DFT results

1. Tl2YbCa2H2 (space group I4/mmm): DFT (PBEsol) bulk resistivity at room temperature 20.1 micro-ohm cm
2. BeTe (space group F-43m): r2SCAN+rVV10 density 5.06 g cm⁻³, formation energy ΔE_cp relative to the most competing phases -461 meV/atom, atomization energy per atom 3.66 eV/atom; vs experiment: density = 5.09 g/cm³ (zincblende, calculated (X-ray) density), cohesive energy = 661 kJ/mol (heats of formation)